Computed values

formula	symmetry	case	functional	remark	result
amorphous In-Ga-Zn-O (In:Ga:Zn = 5:1:6)	-	Zn atom (neighbours O at 1.93, 1.94, 1.96 and 1.98 Å; nearest metal Zn at 2.81 Å), quenched structure 7, no defects	r2SCAN ΔSCF	not checked against measurements; a learned potential made the glass	Zn 2p core-level binding energy shift relative to the Zn average in the defect-free film -0.09 eV
amorphous In-Ga-Zn-O (In:Ga:Zn = 2:1:3)	-	Zn atom (with a share of the trapped electrons; neighbours O at 1.98, 2.02 and 2.11 Å; nearest metal In at 2.62 Å; 1.27 Å from the defect) at an O vacancy (charge 0; the missing O was bonded to 2 In and 1 Zn; nearest metals Zn at 1.3 Å, In at 2.1 Å, In at 2.2 Å, Ga at 2.9 Å and Ga at 3.0 Å)	r2SCAN ΔSCF	not checked against measurements; a learned potential made the glass	Zn 2p core-level binding energy shift relative to the Zn average in the defect-free film 0.17 eV
amorphous Ga-Zn-O with Ga:Zn = 1:2	-	Zn atom (neighbours O at 1.91, 1.93, 2.03 and 2.04 Å; nearest metal Zn at 2.92 Å), quenched structure 3, no defects	r2SCAN ΔSCF	not checked against measurements; a learned potential made the glass	Zn 2p core-level binding energy shift relative to the Zn average in the defect-free film 0.01 eV
amorphous In-Ga-Zn oxide (In:Ga:Zn = 1:1:2)	-	Zn atom (neighbours O at 1.94, 1.97 and 2.06 Å; H at 1.85 Å; nearest metal In at 2.97 Å; 1.85 Å from the defect) at an O vacancy holding one H (charge -1; as H on metal; the missing O was bonded to 2 In and 2 Zn; nearest metals Zn at 1.7 Å, Zn at 2.0 Å, In at 2.1 Å, In at 2.1 Å and In at 3.1 Å)	LAK ΔSCF on r2SCAN geometries	not checked against measurements; a learned potential made the glass; it may ionize in a larger cell; metals trap two of the electrons, and in HSE06 such forms are almost never as stable as charge +1; without the cell's charged background, about 0.2 eV higher per unit of positive charge	Zn 2p core-level binding energy shift relative to the Zn average in the defect-free film 0.61 eV
CuAu-I ordered InGaAs2	P-4m2	Sn on In's site next to Zn on Ga's site, In and Ga in alternate (001) planes (the real alloy is mostly random), charge 0, atom: Zn with 4 As at 2.46 to 2.51 Å, part of the defect	r2SCAN ΔSCF	such values missed their lab check, which had only other elements; one k-point can split like atoms by about 0.3 eV	Zn 2p core-level shift with respect to Zn_Ga in the -1 charge state 0.26 eV; initial-state contribution to the Zn 2p core-level shift relative to substitutional Zn on the Ga site in charge state -1 0.26 eV; final-state component of the Zn 2p CLS (vs. Zn_Ga with q = -1) 0.00 eV
amorphous In-Ga-Zn-O (In:Ga:Zn = 3:1:1)	-	metal atom (of those within 4 Å) whose 1s level changes most at an O vacancy (charge +2)	r2SCAN ΔSCF	not checked against measurements; a learned potential made the glass; without the cell's charged background, about 0.2 eV higher per unit of positive charge; some sites include a lasting rearrangement of the glass	mean Zn 2p core-level binding-energy shift over 8 Zn sites (relative to the Zn mean in the defect-free film) 0.62 eV; lower end of the range of Zn 2p binding-energy shifts ΔEb at 8 Zn sites (zero at the Zn mean of the film without defects) 0.15 eV; ΔBE(Zn 2p) relative to the Zn mean in the defect-free film (max of 8 Zn sites) 0.99 eV; site-averaged Zn 2p CLS in 3-fold oxygen coordination (3 sites, site BE minus mean Zn BE in the defect-free film) 0.74 eV; site-averaged Zn 2p CLS in 4-fold oxygen coordination (5 sites, site BE minus mean Zn BE in the defect-free film) 0.54 eV
amorphous In-Ga-Zn oxide (In:Ga:Zn = 3:2:1)	-	Zn atom (neighbours O at 1.83, 1.91 and 2.05 Å; nearest metal Ga at 3.13 Å; 2.4 Å from the defect) at an O vacancy (charge +2; the missing O was bonded to 2 In, 1 Ga and 1 Zn; nearest metals In at 2.3 Å, In at 2.3 Å, Ga at 2.3 Å, Zn at 2.4 Å and Ga at 3.6 Å)	r2SCAN ΔSCF	not checked against measurements; a learned potential made the glass; includes a lasting rearrangement of the glass; without the cell's charged background, about 0.2 eV higher per unit of positive charge	Zn 2p core-level binding energy shift relative to the Zn average in the defect-free film 1.34 eV
amorphous Ga-Zn-O with Ga:Zn = 1:1	-	Zn atom (with a share of the trapped electrons; neighbours O at 1.97, 2.11 and 2.30 Å; nearest metal Ga at 2.44 Å; 2.33 Å from the defect) at interstitial H (charge -1; as a hydroxyl; nearest metals Zn at 2.2 Å, Zn at 2.3 Å, Ga at 2.4 Å, Ga at 2.5 Å and Zn at 2.6 Å)	HSE06 ΔSCF on r2SCAN geometries	not checked against measurements; a learned potential made the glass; metals trap two of the electrons; includes a lasting rearrangement of the glass; without the cell's charged background, about 0.2 eV higher per unit of positive charge	Zn 2p core-level binding energy shift relative to the Zn average in the defect-free film 0.65 eV
amorphous In-Zn-O with In:Zn = 5:1	-	Zn atom (neighbours O at 1.85, 1.91 and 1.94 Å; nearest metal Zn at 3.28 Å; 2.68 Å from the defect) at an O vacancy (charge +2; the missing O was bonded to 3 In and 1 Zn; nearest metals In at 2.2 Å, In at 2.3 Å, Zn at 2.7 Å, In at 2.7 Å and In at 3.4 Å)	HSE06 ΔSCF on r2SCAN geometries	not checked against measurements; a learned potential made the glass; without the cell's charged background, about 0.2 eV higher per unit of positive charge	Zn 2p core-level binding energy shift relative to the Zn average in the defect-free film 0.56 eV
amorphous In-Zn-O with In:Zn = 1:2	-	Zn atom (with a share of the trapped electrons; neighbours O at 1.94, 1.97 and 2.12 Å; nearest metal In at 2.64 Å; 4.17 Å from the defect) at interstitial H (charge -1; as a hydroxyl; nearest metals Zn at 2.2 Å, Zn at 2.4 Å, Zn at 2.5 Å, In at 2.7 Å and In at 2.7 Å)	LAK ΔSCF on r2SCAN geometries	not checked against measurements; a learned potential made the glass; metals trap two of the electrons, and in HSE06 such forms are almost never as stable as charge +1; includes a lasting rearrangement of the glass; without the cell's charged background, about 0.2 eV higher per unit of positive charge	Zn 2p core-level binding energy shift relative to the Zn average in the defect-free film 0.25 eV
amorphous Ga-Zn-O with Ga:Zn = 1:5	-	Zn atom (neighbours O at 1.90, 1.92, 1.96 and 2.38 Å; nearest metal Zn at 2.58 Å; 2.24 Å from the defect) at an O vacancy (charge +2; the missing O was bonded to 4 Zn; nearest metals Zn at 1.6 Å, Zn at 1.9 Å, Zn at 2.2 Å, Zn at 2.5 Å and Zn at 3.1 Å)	HSE06 ΔSCF on r2SCAN geometries	not checked against measurements; a learned potential made the glass; includes a lasting rearrangement of the glass; without the cell's charged background, about 0.2 eV higher per unit of positive charge	Zn 2p core-level binding energy shift relative to the Zn average in the defect-free film 0.62 eV
amorphous In-Zn-O with In:Zn = 1:5	-	Zn atom (neighbours O at 1.93, 1.96, 2.02 and 2.09 Å; nearest metal Zn at 2.74 Å), quenched structure 4, no defects	HSE06 ΔSCF on r2SCAN geometries	not checked against measurements; a learned potential made the glass	Zn 2p core-level binding energy shift relative to the Zn average in the defect-free film -0.12 eV
amorphous In-Ga-Zn-O (In:Ga:Zn = 1:3:6)	-	Zn atom (with a share of the trapped electrons; neighbours O at 1.96, 2.07 and 2.26 Å; nearest metal Zn at 2.45 Å; 1.64 Å from the defect) at an O vacancy (charge 0; the missing O was bonded to 4 Zn; nearest metals Zn at 1.6 Å, Zn at 1.8 Å, Zn at 1.8 Å, Zn at 2.9 Å and Zn at 3.1 Å)	LAK ΔSCF on r2SCAN geometries	not checked against measurements; a learned potential made the glass	Zn 2p core-level binding energy shift relative to the Zn average in the defect-free film 0.44 eV
zinc-blende ZnS	F-43m	vacancy of S next to interstitial H, charge -1, atom: Zn with 3 S at 2.43 to 2.69 Å and 1 Zn at 2.44 Å, 1.9 Å from the defect	HSE06 ΔSCF on r2SCAN geometries	such values missed their lab check, which had only other elements	Zn 2p binding energy shift with respect to the pristine bulk -1.01 eV
amorphous In-Ga-Zn oxide (In:Ga:Zn = 2:1:2)	-	Zn atom (neighbours O at 1.85, 1.94, 2.02 and 2.04 Å; nearest metal Zn at 2.84 Å; 2.36 Å from the defect) at an O vacancy (charge +2; the missing O was bonded to 1 In, 1 Ga and 2 Zn; nearest metals Ga at 2.1 Å, Zn at 2.4 Å, In at 2.6 Å, Zn at 2.8 Å and In at 3.1 Å)	LAK ΔSCF on r2SCAN geometries	not checked against measurements; a learned potential made the glass; includes a lasting rearrangement of the glass; without the cell's charged background, about 0.2 eV higher per unit of positive charge	Zn 2p core-level binding energy shift relative to the Zn average in the defect-free film 0.23 eV
amorphous In-Ga-Zn oxide (In:Ga:Zn = 3:1:2)	-	metal atom (of those within 4 Å) whose 1s level changes most at an O vacancy (charge +2)	r2SCAN ΔSCF	not checked against measurements; a learned potential made the glass; without the cell's charged background, about 0.2 eV higher per unit of positive charge; some sites include a lasting rearrangement of the glass	mean Zn 2p core-level binding-energy shift over 12 Zn sites (relative to the Zn mean in the defect-free film) 0.50 eV; lower end of the range of Zn 2p binding-energy shifts ΔEb at 12 Zn sites (zero at the Zn mean of the film without defects) -0.11 eV; ΔBE(Zn 2p) relative to the Zn mean in the defect-free film (max of 12 Zn sites) 0.95 eV; site-averaged Zn 2p CLS in 4-fold oxygen coordination (6 sites, site BE minus mean Zn BE in the defect-free film) 0.43 eV
cubic In2O3	-	pair made of Ti incorporated on the In sublattice and Zn incorporated on the In sublattice (Ti(In)–Zn(In)), charge 0, on the In site with 6 O at 2.18 Å and the In site with 6 O at 2.13 to 2.23 Å, atom: Zn with 5 O at 2.01 to 2.50 Å, part of the defect	HSE06 ΔSCF on r2SCAN geometries	such values missed their lab check, which had only other elements	Zn 2p core-level shift with respect to Zn_In in the -1 charge state 0.69 eV
amorphous In-Ga-Zn oxide (In:Ga:Zn = 4:1:1)	-	Zn atom (neighbours O at 1.87, 2.00, 2.04 and 2.15 Å; nearest metal In at 3.11 Å; 2.43 Å from the defect) at interstitial H (charge +1; as a hydroxyl; nearest metals Zn at 2.4 Å, Zn at 2.5 Å, In at 2.6 Å, Ga at 2.6 Å and Ga at 2.8 Å)	LAK ΔSCF on r2SCAN geometries	not checked against measurements; a learned potential made the glass; without the cell's charged background, about 0.2 eV higher per unit of positive charge	Zn 2p core-level binding energy shift relative to the Zn average in the defect-free film 0.27 eV
amorphous In-Ga-Zn-O (In:Ga:Zn = 1:3:2)	-	Zn atom (neighbours O at 1.91, 2.01, 2.07 and 2.08 Å; nearest metal Ga at 3.08 Å; 2.51 Å from the defect) at interstitial H (charge +1; as a hydroxyl; nearest metals Zn at 2.5 Å, Zn at 2.5 Å, In at 2.6 Å, In at 2.7 Å and In at 2.8 Å)	r2SCAN ΔSCF	not checked against measurements; a learned potential made the glass; without the cell's charged background, about 0.2 eV higher per unit of positive charge	Zn 2p core-level binding energy shift relative to the Zn average in the defect-free film 0.47 eV
amorphous In-Ga-Zn oxide (In:Ga:Zn = 1:1:4)	-	Zn atom (with a share of the trapped electrons; neighbours O at 1.94, 1.96 and 2.13 Å; nearest metal Zn at 2.53 Å; 1.61 Å from the defect) at an O vacancy (charge 0; the missing O was bonded to 1 In and 2 Zn; nearest metals Zn at 1.6 Å, Zn at 1.7 Å, In at 1.8 Å, Zn at 2.8 Å and In at 3.0 Å)	HSE06 ΔSCF on r2SCAN geometries	not checked against measurements; a learned potential made the glass	Zn 2p core-level binding energy shift relative to the Zn average in the defect-free film 0.18 eV
amorphous In-Zn-O with In:Zn = 1:3	-	Zn atom (with a share of the trapped electrons; neighbours O at 1.98, 2.06 and 2.07 Å; nearest metal Zn at 2.45 Å; 1.9 Å from the defect) at an O vacancy (charge 0; the missing O was bonded to 1 In and 3 Zn; nearest metals Zn at 1.8 Å, Zn at 1.9 Å, In at 2.2 Å, Zn at 2.8 Å and Zn at 3.4 Å)	HSE06 ΔSCF on r2SCAN geometries	not checked against measurements; a learned potential made the glass	Zn 2p core-level binding energy shift relative to the Zn average in the defect-free film 0.20 eV
amorphous Ga-Zn-O with Ga:Zn = 2:1	-	Zn atom (with a share of the trapped electrons; neighbours O at 1.93, 1.97 and 2.16 Å; nearest metal Ga at 2.37 Å; 4.59 Å from the defect) at an O vacancy holding one H (charge -1; as H on metal; the missing O was bonded to 2 Ga and 1 Zn; nearest metals Zn at 1.8 Å, Ga at 1.8 Å, Ga at 2.4 Å, Ga at 3.0 Å and Ga at 3.2 Å)	r2SCAN ΔSCF	not checked against measurements; a learned potential made the glass; it may ionize in a larger cell; metals trap two of the electrons; without the cell's charged background, about 0.2 eV higher per unit of positive charge	Zn 2p core-level binding energy shift relative to the Zn average in the defect-free film -0.56 eV